With Boltzmann equation in the hybrid HSE06, we obtain for AlO6ScSrTi (space group P21) (temperature: 300) an average κ_L at 300 K (HSE06, BTE) of 3.49 W m-1 K-1, a LTC in the most thermally resistive direction at 300 K from the phonon Boltzmann equation at the HSE06 level of 3.20 W m-1 K-1, a max-to-min anisotropy ratio of the phonon thermal conductivity at 300 K from HSE06 BTE calculations of 1.15, a mean relative phonon linewidth at 300 K (BTE, HSE06) of 3.35 % and a ratio of coherences' conductivity κ_C to total lattice thermal conductivity at 300 K (Boltzmann equation, HSE06) of 24.30 %.